Computed values

compound  symmetry  case  functional  enthalpy of formation [eV/atom]
ScPS$_4$  #15  -  r2SCAN+rVV10  -1.07
MnZrSe3  P-31m  -  r2SCAN+rVV10  -1.27
Ni$_5$PdO$_8$  #47  -  r²SCAN  -0.99
Fe2PdS4  P21/c  -  r2SCAN+rVV10  -0.42
In$_3$C  #14  -  r²SCAN  0.03
La$_2$NiHfO$_6$  #14  -  r2SCAN+U+rVV10  -3.36
MgMn4Ge3  P-31m  -  r²SCAN  -0.11
YFe$_2$AlC  #63  spin-paired calculation  r²SCAN  -0.10